Calculated properties

compound	case	theory	remark	energy relative to AbbA BaaB stacking [meV per unit cell]	perpendicular distance between facing atomic planes of neighbouring layers [Å]	potential step ΔV (upper minus lower vacuum) [mV]
bilayer of GaSe-type In2SSe (Se-In-In-S from the bottom) on InSe midway between AbbA BaaB and AbbA CbbC stacking	stacking notation starts at the bottom, capitals mark anions, common in-plane lattice imposed on the layers	DFT-LDA	not checked against measurements	16.89	3.046	-202.4